Computed values

1. MnS₂ (space group No. 166): DFT-LDA (remark: doubtful: it includes the strain energy of another functional's geometry) relative energy (pyrite phase = 0) 125.4 meV/atom
2. RhSe₂ (space group No. 164): DFT-LDA (remark: doubtful: it includes the strain energy of another functional's geometry) relative energy (pyrite phase = 0) 61.90 meV/atom
3. RuSe₂ (space group No. 194): MS2 (remark: doubtful: it includes the strain energy of another functional's geometry) relative energy (pyrite phase = 0) 382.9 meV/atom